Calculated properties

## W native oxide, modeled as a-WO₃ with 4.1 OH/nm², reaction MoO2Cl2 → MoO2Cl* + Cl*, 1.46 nm² cell
HSE06-D3(BJ)//r2SCAN+rVV10 results
remark: not checked against measurements; one patch of a glass that a learned potential made
ΔE, separated reactants → adsorbed products: -0.56 eV